Q: What does EAM (force field) give for Au<sub>3</sub>Ag [Cmmm]?
A: The volume is 16.8 Å³/atom.

Task: estimate the DFT (PBEsol) result for InGa<sub>3</sub>AsN<sub>3</sub> [Pm].
Answer: volume 14.7 Å³/atom